First-principles data

Crystal & Symmetry & Functional & Calculated band gap [eV] \\
\hline
PbSi₂ & P2/m & r2SCAN & 0.00 \\